Simulation summary

In the lab, unstrained HfO2 (phase not stated) shows a smallest direct gap of 5.9 eV. Within HSE06@PBE, HfO2 (Pca21) (+2.4% biaxial strain in the (010) plane) is found to have a theoretical smallest direct gap of 6.421 eV.
Within r²SCAN, ordered Al0.5Ga0.5N (P3m1, no. 156) (biaxially strained by -3% in the (11-20) plane) is found to have a theoretical smallest direct gap of 3.579 eV.
ScGaS3 (P3m1) (at 1.5 GPa) was studied in GW (G₀W₀@PBEsol), where its theoretical smallest direct gap equals 2.501 eV.
As measured, unstrained TiO2 (anatase, I41/amd) has a smallest direct gap of 3.5 eV. Within HSE, TiO2 (P4_2/mnm, no. 136) (fixed SnO2 cell) is found to have a theoretical smallest direct gap of 2.858 eV.